According to binary-encounter-Bethe (BEB) theory on G0W0 levels//ωB97X-D3(BJ), gaseous GaMeI2 (name: diiodo(methyl)gallium) (remark: not checked against measurements) has a ⟨σ_ion v⟩ for Maxwellian electrons at kT_e = 2 eV of 8.4e-16 m³/s, a ⟨σ_ion v⟩ for Maxwellian electrons at kT_e = 3 eV of 6.1e-15 m³/s, a ⟨σ_ion v⟩ for Maxwellian electrons at kT_e = 5 eV of 3.4e-14 m³/s and a ⟨σ_ion v⟩ for Maxwellian electrons at kT_e = 10 eV of 1.5e-13 m³/s.

According to LAK on r2SCAN geometries, an O atom (bonded to 3 Ga; 3.43 Å from the defect) at an O vacancy (charge +2; the missing O was bonded to 3 Ga; nearest metals Ga at 2.3 Å, Ga at 2.3 Å, Ga at 2.9 Å, Ga at 3.0 Å and Zn at 3.3 Å) in amorphous oxide of Ga and Zn in the atomic ratio 5:1 (remark: such values missed their lab check; a learned potential made the glass; includes a lasting rearrangement of the glass) has a ¹⁷O quadrupolar coupling constant C_Q of 6.24 MHz.

According to RPBE on rescaled rev-vdW-DF2 geometries, the Zr_Ru defect 3.0 Å below the Ru(10-10) surface (remark: the same calculation in rev-vdW-DF2 missed its lab check on pure metals) has a Zr_Ru defect formation energy with chemical potentials from solid Zr and solid Ru of -0.63 eV and an E_seg (vs. equivalent site 4.6 Å deep, negative when this site is preferred) of -0.24 eV.

According to DFT (r2SCAN), an O atom (bonded to 1 In and 2 Ga; 2.80 Å from the defect) at an O vacancy holding one H (charge +1; as H on metal; the missing O was bonded to 1 In and 2 Ga; nearest metals Ga at 1.8 Å, In at 2.2 Å, Ga at 2.5 Å, Ga at 3.4 Å and Ga at 3.8 Å) in a-In–Ga–Zn–O with cation ratio In:Ga:Zn = 2:3:1 (remark: not checked against measurements; a learned potential made the glass; without the cell's charged background, about 0.2 eV higher per unit of positive charge; with the core hole its sign may differ) has an O 1s binding energy shift in the initial-state approximation, relative to the O mean in the pristine film of -0.65 eV and an initial-state chemical shift of the O 1s XPS binding energy from the same atom's defect-free value of 0.14 eV.

According to HSE06 on r2SCAN+rVV10 geometries, Be+Zr co-substituted AlN in the zinc blende structure (cation site fractions: Be 16.7%, Zr 16.7%) (fully relaxed Al32Be8Zr8N48 supercell, one special quasi-random structure) (remark: this method missed its lab check) has a computed band gap (counting any defect levels) of 3.43 eV.

According to PBEsol on r2SCAN geometries, Ge interstitial in a-Ta2O5 (in the 0 charge state, mean over the most stable site of each cell) (remark: not checked against measurements; a learned potential made the glass; the glass settled further in some cells) has an E_sol (ref. bulk Ge) of 1.71 eV and an insertion energy relative to an isolated Ge atom of -2.43 eV.

At the r2SCAN-D4/SMD//B3LYP-D4 level, Sn–O bond cleavage in Sn(OH)3-OSn(OH)3 (a cluster model of SnO2) by H2PO4⁻ in aqueous solution (3 extra explicit H2O, [etchant] = 1 M, incoming ligand coordinates to the metal first) (remark: this method missed its lab check; includes the metal's uptake of water; the metal may hold too few waters; forms with a further bridge, which can be much lower, were left out) shows a complexation free energy at 25 °C (reactant complex minus separated reactants) of -105.1 kJ mol⁻¹, a G(TS1) − G(separated reactants) for Sn–O formation at 25 °C of -96.9 kJ mol⁻¹, a relative Gibbs energy ΔG of the intermediate (bond uncleaved, incoming non-water group bound to the metal, 25 °C, separated reactants as zero) of -138.4 kJ mol⁻¹ and a Gibbs free energy change from the separated reactants to the product complex at 25 °C of -105.5 kJ mol⁻¹.

According to a collision-limit estimate on CCSD(T)//PBE0-D3(BJ), the gas-phase reaction Fe(C6H6)(cod) → Fe(C6H6) + cod (cod: 1,5-cyclooctadiene) (remark: not checked against measurements; the program warned about an electronic state) has an upper bound on log10(k∞/s⁻¹) at 200 °C of -9.3, an upper bound on log10(k∞/s⁻¹) at 300 °C of -4.1 and an upper bound on log10(k∞/s⁻¹) at 400 °C of -0.4.